Compound & Method & Remark & Result \\
\hline
Cu(111) [Fm-3m] on top of Ta5N6(0001) [P63/mcm] & r2SCAN+rVV10 & - & interfacial work of separation 2.71 J/m2; shortest interatomic distance across the interface 2.68 Å; work function of the film minus that of the substrate 0.813 eV \\
SrBr2(110) [P4/n] on top of CuInSe2(101) [I-42d] & r2SCAN+rVV10 & - & interfacial work of separation 0.436 J/m2; shortest interatomic distance across the interface 2.68 Å; interface dipole potential step ΔV -0.0580 eV \\
YNbO4(010) [C2/c] on top of 4H SiC(11-20) & r2SCAN+rVV10 & - & interfacial work of separation 2.96 J/m2; shortest interatomic distance across the interface 1.68 Å; interface dipole potential step ΔV -0.928 eV \\
NbSi2(10-10) [P6222] on top of MgSiN2(100) [Pna21] & r2SCAN+rVV10 & this method failed a lab check: work of separation & interfacial work of separation 2.89 J/m2 \\
Pnma BeAl2O4(101) on P63mc AlN(11-20) & r2SCAN+rVV10 & - & interfacial work of separation 1.79 J/m2; shortest interatomic distance across the interface 1.60 Å; interface dipole potential step ΔV -0.876 eV \\
Ga2O3(100) [C2/m] on top of MgF2(100) [P42/mnm] & r2SCAN+rVV10 & - & interfacial work of separation 0.907 J/m2; shortest interatomic distance across the interface 1.93 Å; interface dipole potential step ΔV -1.15 eV \\
HfSe2(0001) [P-3m1] on top of Ba3V2O8(0001) [R-3m] & r2SCAN+rVV10 & - & interfacial work of separation 0.266 J/m2; shortest interatomic distance across the interface 3.28 Å; interface dipole potential step ΔV 0.582 eV \\
LaSb5O12(10-11) [R-3m] on top of InSe(0001) [P63/mmc] & r2SCAN+rVV10 & - & interfacial work of separation 0.193 J/m2; shortest interatomic distance across the interface 3.06 Å; interface dipole potential step ΔV 0.115 eV \\
TaMoN(001) [P4/nmm] on top of BN(0001) [P63/mmc] & r2SCAN+rVV10 & this method failed a lab check: work of separation & interfacial work of separation 0.550 J/m2 \\
Cd(0001) [P63/mmc] on top of MgSiN2(010) [Pna21] & r2SCAN+rVV10 & this method failed a lab check: work of separation & interfacial work of separation 0.702 J/m2 \\
LiF(100) [Fm-3m] on top of SrMoO4(001) [I41/a] & r2SCAN+rVV10 & - & interfacial work of separation 0.536 J/m2; shortest interatomic distance across the interface 2.07 Å; interface dipole potential step ΔV -0.197 eV \\
V2O5(001) [P21/m] on top of HfO2(101) [P42/nmc] & r2SCAN+rVV10 & - & interfacial work of separation 0.558 J/m2; shortest interatomic distance across the interface 2.26 Å; interface dipole potential step ΔV -0.0201 eV \\
ScF3(110) [Pm-3m] on top of Bi2O2Se(103) [I4/mmm], fit 2 & r2SCAN+rVV10 & - & interfacial work of separation 0.804 J/m2; shortest interatomic distance across the interface 2.03 Å; interface dipole potential step ΔV 2.93 eV \\
ZnF2(101) [P42/mnm] on top of CaGeN2(101) [I-42d] & r2SCAN+rVV10 & - & interfacial work of separation 1.54 J/m2; shortest interatomic distance across the interface 1.89 Å; interface dipole potential step ΔV 1.84 eV \\
BeO(0001)A [P63mc] on top of Ba3P2O8(0001) [R-3m] & r2SCAN+rVV10 & - & interfacial work of separation 1.90 J/m2; shortest interatomic distance across the interface 1.89 Å; interface dipole potential step ΔV 3.50 eV \\
Y2SiO5(20-1) [C2/c] on top of MoSe2(0001) [P63/mmc] & r2SCAN+rVV10 & - & interfacial work of separation 0.382 J/m2; shortest interatomic distance across the interface 2.72 Å; interface dipole potential step ΔV 0.102 eV \\
R-3 ZnPdF6(01-12) on R-3c Al2O3(01-12) & r2SCAN+rVV10 & - & interfacial work of separation 1.27 J/m2; shortest interatomic distance across the interface 1.81 Å; interface dipole potential step ΔV 2.30 eV \\
TbHg(100) [Pm-3m] on top of KF(100) [Fm-3m] & r2SCAN+rVV10 & this method failed a lab check: work of separation & interfacial work of separation 0.790 J/m2 \\
MgSe(100) [Fm-3m] on top of SiS2(110) [Ibam] & r2SCAN+rVV10 & - & interfacial work of separation 0.289 J/m2; shortest interatomic distance across the interface 2.87 Å; interface dipole potential step ΔV 0.775 eV \\
CaS(100) [Fm-3m] on top of ZrO2(111) [P21/c] & r2SCAN+rVV10 & - & interfacial work of separation 0.815 J/m2; shortest interatomic distance across the interface 2.23 Å; interface dipole potential step ΔV -0.530 eV \\
I4/mmm In(110) on Pnma Bi2S3(100) & r2SCAN+rVV10 & this method failed a lab check: work of separation & interfacial work of separation 0.469 J/m2 \\
Pm-3m RbMnF3(111) on I41/amd LuVO4(110) & r2SCAN+rVV10 & - & interfacial work of separation 1.25 J/m2; shortest interatomic distance across the interface 2.05 Å; interface dipole potential step ΔV 0.383 eV \\
Fm-3m ScN(100) on P-1 HfZrO4(001) [baddeleyite (001)] & r2SCAN+rVV10 & - & interfacial work of separation 1.73 J/m2; shortest interatomic distance across the interface 2.01 Å; interface dipole potential step ΔV -1.73 eV \\
Fm-3m ZrO2(111) on P42/mnm TiO2(100) & r2SCAN+rVV10 & - & interfacial work of separation 1.50 J/m2; shortest interatomic distance across the interface 1.80 Å; interface dipole potential step ΔV -0.720 eV \\
AgI(110) [F-43m] on top of HfSiO4(100) [I41/amd], fit 2 & r2SCAN+rVV10 & - & interfacial work of separation 0.261 J/m2; shortest interatomic distance across the interface 2.27 Å; interface dipole potential step ΔV 0.253 eV \\
Fm-3m Co2FeAl(110) on Pnma MoO3(100) & r2SCAN+rVV10 & this method failed a lab check: work of separation & interfacial work of separation 1.10 J/m2 \\
R-3c Al2O3(0001) on R-3 ZnPtF6(01-12) & r2SCAN+rVV10 & - & interfacial work of separation 0.752 J/m2; shortest interatomic distance across the interface 1.72 Å; interface dipole potential step ΔV -1.33 eV \\
NaI(110) [Fm-3m] on top of ScNiBi(110) [F-43m], fit 2 & r2SCAN+rVV10 & - & interfacial work of separation 1.04 J/m2; shortest interatomic distance across the interface 2.70 Å; interface dipole potential step ΔV -1.38 eV \\
PrBr3(10-10) [P63/m] on top of MoSe2(0001) [P63/mmc] & r2SCAN+rVV10 & - & interfacial work of separation 0.183 J/m2; shortest interatomic distance across the interface 3.57 Å; interface dipole potential step ΔV -0.0674 eV \\
Fm-3m NdSe(100) on Pnma Ca2Si(100) & r2SCAN+rVV10 & this method failed a lab check: work of separation & interfacial work of separation 0.823 J/m2 \\
ZrMo2(100) [Fd-3m] on top of La(100) [Fm-3m] & r2SCAN+rVV10 & - & interfacial work of separation 3.01 J/m2; shortest interatomic distance across the interface 2.56 Å; work function of the film minus that of the substrate 0.913 eV \\
MgF2(101) [P42/mnm] on top of Sr3P2O8(0001) [R-3m] & r2SCAN+rVV10 & - & interfacial work of separation 0.579 J/m2; shortest interatomic distance across the interface 2.55 Å; interface dipole potential step ΔV 0.543 eV \\